DFT results

Mg8Ir2MnCu [P422] | HSE06 (remark: not the ground state) | calculated band gap: 0.00 eV
CaGeI$_4$ [C2/m] | rVV10 (remark: without LO-TO splitting) | top optical phonon: 200 cm⁻¹